Simulation summary

hydroxylated m-HfO₂(1̄11) with terminal and bridging OH coverages of 2.3 and 2.3 nm⁻², surface Hf atom (bonded to 6 O, and to F of the adsorbate; 1.5 Å below the adsorbate-free surface's top heavy atom) beside reacted SF4 (split into F3S (on O) and F (on Hf)), θ = 0.76 nm⁻² by PBEsol ΔSCF on r2SCAN+rVV10 geometries (remark: its lab check passed, but had no case like this; other products may be lower; less sure for a transition metal in a compound) -> Hf 4f7/2 CLS relative to the substrate component 0.05 eV